HSE12 run on CoIrPt2Si2 in P-4m2 (remark: doubtful: it includes the strain energy of another functional's geometry) finished: CoPtSi–IrPtSi mixing energy (P4/nmm endmembers as reference) = -15.19 meV atom⁻¹
HSE run on Co3IrPt4Si4 in I-42m (remark: doubtful: it includes the strain energy of another functional's geometry) finished: CoPtSi–IrPtSi mixing energy (P4/nmm endmembers as reference) = 2.369 meV atom⁻¹